* rutile MgF2 [P42/mnm, No. 136], on the lattice of CoF2: PW91 calculated smallest valence-to-conduction band gap at the same k-point 6.848 eV; vs experiment: unstrained MgF2 (P42/mnm): band gap = 12.2 eV
* sulvanite Cu3NbS4: PBEsol compression modulus 46 GPa